Computed values

We ran PBEsol+D3 on a sheet of Ga1 Te1 and found that its electron affinity χ is 3.61 eV.

When a sheet of Bi2 Te3 (+2% equibiaxial in-plane strain) is calculated with HSE03, the electron affinity χ is 4.64 eV.

We ran HSE on a sheet of GeSb2SeTe3 (remark: doubtful) and found that its electron affinity χ is 4.66 eV.

We ran r²SCAN on a sheet of Bi1 Sb1 Se4 Sn1 (remark: doubtful) and found that its electron affinity χ is 4.94 eV.

We ran r²SCAN on a sheet of Bi1 I6 Sb1 and found that its electron affinity χ is 3.99 eV.

When a sheet of S2 Ti1 (at the lattice parameters of TiSe2) is calculated with DFT-LDA, the electron affinity χ is 5.91 eV.

When a sheet of Al2SeS is calculated with HSE06@PBE (remark: doubtful), the electron affinity χ is 3.66 eV.

When a sheet of Sb2Se3 is calculated with DFT-LDA, the electron affinity χ is 4.58 eV.

We ran GGA-PBEsol on a sheet of S6 Sn2 Zr1 and found that its electron affinity χ is 5.94 eV.

We ran revPBE on a sheet of O2 Pb1 Sn1 (-1.5% uniaxial strain along the shortest lattice vector) (remark: doubtful) and found that its electron affinity χ is 3.03 eV.

We ran HSEsol on a sheet of Sc2 Se1 Te2 and found that its electron affinity χ is 4.44 eV.

When a sheet of S3 Se1 Zr2 (-0.8% equibiaxial in-plane strain) is calculated with GGA-PBEsol, the electron affinity χ is 5.76 eV.